DFT results

## GaN, Ca–vacancy defect pair (Ca_Ga–Va_N), charge +1, spin 1/2, about Cs symmetry, nucleus: Ga with 4 N at 1.92 to 1.99 Å, 5.31 Å from the atom with the most spin, mean of 2 alike
r2SCAN on HSE06 geometries results
remark: rough, as it's sensitive to the k-mesh; the isotropic part lacks core polarization; in a test radical the isotropic part was over 25% off the all-electron value
Fermi contact term for ⁶⁹Ga: 24.7 MHz
axial hyperfine coupling constant b of ⁶⁹Ga (with A∥ = a + 2b): 1.68 MHz